r²SCAN predicts that Ga4As3P (space group P-43m) (at 600 K) has a lattice heat conductivity of 17 W m⁻¹ K⁻¹, an isotope-pure lattice thermal conductivity (LTC) of 17 W m⁻¹ K⁻¹, a κ_ph with boundary scattering for 100 nm grains of 7.7 W m⁻¹ K⁻¹, a phonon thermal diffusivity of 9.3 mm²/s, a C_V of 1.83 MJ/(m³ K) and a heat-capacity-weighted anharmonic phonon linewidth as a percentage of frequency of 1.4.
r²SCAN gives V2Sr3H2O5 (space group #71) (T/K = 600) a lattice heat conductivity of 3.9 W m⁻¹ K⁻¹, an isotope-pure lattice thermal conductivity (LTC) of 3.9 W m⁻¹ K⁻¹, a κ_ph with boundary scattering for 100 nm grains of 3.0 W m⁻¹ K⁻¹, a phonon thermal diffusivity of 1.3 mm²/s, a C_V of 3.01 MJ/(m³ K) and a heat-capacity-weighted anharmonic phonon linewidth as a percentage of frequency of 4.6.